First-principles data

r2SCAN predicts that Cr on the Mo site in WMo2C3 [#187] (1/8 substitution) has a substitution energy of 1.05 eV. PBE+D3(BJ) gives substitutional Al in gold (1/27 substitution) (remark: doubtful: it includes the strain energy of another functional's geometry) a substitution energy of -1.18 eV. r2SCAN gives P on the Sb site in ordered AlSb0.25As0.75 [#215] (1/4 substitution) a substitution energy of -1.23 eV. SCAN predicts that Bi on the Pb site in ordered PbS0.5Se0.5 [#166] (+1.5% equibiaxial strain in (0001) ∥ cubic {111}, replacing 1 in every 14) (remark: doubtful) has a substitution energy of 0.95 eV.